Computed values

Al3Nb (niobium trialuminide) (I4/mmm, #139), Al-site Co, Al site, Wyckoff position 4d, Al3Ti-type (D0_22) | r2SCAN | defect relaxation volume (256-site supercell): -2.0 Å3 | shortest defect–Al distance: 2.66 Å | QTAIM charge of the Co defect atom: -0.92 e | μ_Co of the defect atom (local, > 0 if aligned with the cell moment): 1.68 μB
ThCr2Si2-type As2BaRu2 (I4/mmm, #139), cell and coordinates from the r²SCAN meta-GGA | r2SCAN+SOC + Boltzmann transport with a constant relaxation time (remark: the same calculation in r2SCAN missed its lab check on Hall coefficients for a constant mean free path) | ordinary Hall coefficient R_0 at 295 K in a weak field parallel to a (negative for electron-like carriers): 5.63 ×10⁻¹⁰ m³/C | low-field ordinary Hall coeff. (295 K, B ∥ c, n-type negative): -8.86 ×10⁻¹⁰ m³/C | 295 K ordinary Hall coeff. (low field, avg. over directions, − for electrons, + for holes): 0.797 ×10⁻¹⁰ m³/C
amorphous TiO2 film surface with an areal OH density of 4.1/nm², reaction O-[C5H13O2Si]* + Hf(NMe2)4 → O-Hf(NMe2)3* + [C5H13O2Si]NMe2 (Hf(NMe2)4 = tetrakis(dimethylamido)hafnium) at a full inhibitor layer of trimethoxy(propyl)silane (bound by Si(nPr)(OMe)3 + H* → SiC5H13O2* + CH4O; 2.0 per nm²), lateral cell area: 1.46 nm² | optB88-vdW//r2SCAN+rVV10 (remark: not checked against measurements; from a constrained structure, not a true saddle; one patch of a glass that a learned potential made) | transition-state energy relative to the separated reactants: -0.29 eV | E_a from the adsorbed state: 0.94 eV
isolated system of one neutral boron atom and one neutral cadmium atom, lowest electronic state identified | scalar-relativistic r2SCAN | energy of the second-lowest electron configuration found relative to the lowest at r = 0.3 Å: 0.77 eV | energy of the second-lowest electron configuration found relative to the lowest at r = 0.35 Å: 0.13 eV | energy of the second-lowest electron configuration found relative to the lowest at r = 0.4 Å: 0.38 eV | energy of the second-lowest electron configuration found relative to the lowest at r = 0.45 Å: 0.50 eV | energy of the second-lowest electron configuration found relative to the lowest at r = 0.5 Å: 0.46 eV | energy of the second-lowest electron configuration found relative to the lowest at r = 0.6 Å: 0.25 eV
rutile germanium oxide, Ge-site In, defect charge -1, concentration 1e20 cm⁻³, carrier-phonon scattering not included | PBEsol (partly with r2SCAN force constants) + T-matrix and Boltzmann transport (remark: the same calculation in r2SCAN missed its lab check on dopants that give free carriers; the defect's scattering is probably a little low) | average phonon-defect relaxation rate 1/τ at 1.5 THz, force-constant change only: 0.32 ns⁻¹ | average phonon-defect relaxation rate 1/τ at 2 THz, force-constant change only: 0.90 ns⁻¹ | average phonon-defect relaxation rate 1/τ at 3 THz, force-constant change only: 10 ns⁻¹ | average phonon-defect relaxation rate 1/τ at 4 THz, force-constant change only: 73 ns⁻¹ | average phonon-defect relaxation rate 1/τ at 6 THz, force-constant change only: 68 ns⁻¹ | average phonon-defect relaxation rate 1/τ at 8 THz, force-constant change only: 100 ns⁻¹
a-In–Ga–Zn–O with cation ratio In:Ga:Zn = 2:3:1, Zn atom (bonded to 4 O; 3.77 Å from the defect) at an O vacancy (charge 0; the missing O was bonded to 1 In and 3 Ga; nearest metals In at 1.8 Å, Ga at 2.0 Å, Ga at 2.3 Å, Ga at 2.3 Å and Zn at 3.5 Å) | HSE06 on r2SCAN geometries (remark: such values missed their lab check; a learned potential made the glass) | ⁶⁷Zn quadrupole coupling constant (C_Q): -28.9 MHz
amorphous InGaZnO4 (cooled at 270 K/ps), O atom (bonded to 1 In, 1 Ga and 2 Zn; 2.56 Å from the defect) at an O vacancy (charge +2; the missing O was bonded to 1 In and 2 Zn; nearest metals Zn at 1.9 Å, Zn at 2.3 Å, In at 2.4 Å, Zn at 3.3 Å and In at 3.3 Å) | LAK on r2SCAN geometries (remark: such values missed their lab check; a learned potential made the glass) | C_Q(¹⁷O): 3.23 MHz
C (Fd-3m), Na on C's site, in its lowest form at each charge | HSE06 (remark: the spin is unsure) | lowest diagonal component of the elastic dipole tensor in its principal axes, for charge state -1 and a Fermi level at the valence band edge (positive if it swells the crystal): 28.4 eV | intermediate principal value of the elastic dipole tensor (positive = expansive) for charge state -1, Fermi level at the VBM: 31.9 eV | P_1 in the -1 charge state for E_F = E_v (elastic dipole principal values ordered P_1 ≥ P_2 ≥ P_3, positive for dilatation of the crystal): 32.7 eV
Ta (elemental tantalum) (Im-3m, #229), boron atoms inserted at random interstitial positions, concentration of 6.0 per 100 host sites | PBEsol | d_min(B–B): 2.98 Å | shortest B–Ta distance: 2.07 Å | d_min(Ta–Ta): 2.57 Å
the reaction Ni(tmeda)Cl2(g) + 3 SiH3N(CH3)2(g) → NiSi2(s) + tmeda(g) + 3 HN(CH3)2(g) + SiCl2(g) + 3 H2(g), tmeda: tetramethylethylenediamine | r2SCAN+rVV10//rev-vdW-DF2 (remark: this method missed its lab check, putting depositions too far uphill) | ZPE-uncorrected reaction energy (electronic energies only): 0.84 eV | Gibbs free energy change at 200 °C for gaseous reactants and products each at 1 bar: -1.74 eV | Gibbs free energy change at 300 °C for gaseous reactants and products each at 1 bar: -2.26 eV | Gibbs free energy change at 400 °C for gaseous reactants and products each at 1 bar: -2.78 eV
CH3C(CH3)(O)NC(CH3)N* → CH3C(CH3)O* + CH3C(N)N* on Cu(111) | r2SCAN+rVV10//rev-vdW-DF2 (remark: the same calculation in rev-vdW-DF2 missed its lab check; the top lies below the separated reactants or products) | forward activation barrier from the adsorbed reactant: 0.95 eV
thermal ALD of Rh on Rh(211) from Rh(CH2CHCH2)(CO)2, then H2, doses: 10 Pa for 2 s then 100 Pa for 10 s, with 5 s purges | a mean-field microkinetic model on RPBE//rev-vdW-DF2 (worse than guessing on published processes) (remark: this model missed its lab check; every site acts as a step edge in the model; the precursor already loosens a ligand as it lands; the model has no sink for the precursor's carbon, so any that stays limits growth; self-limited growth, with solid C favoured) | net Rh loading per cycle at T = 100 °C: 1.2 atoms/nm²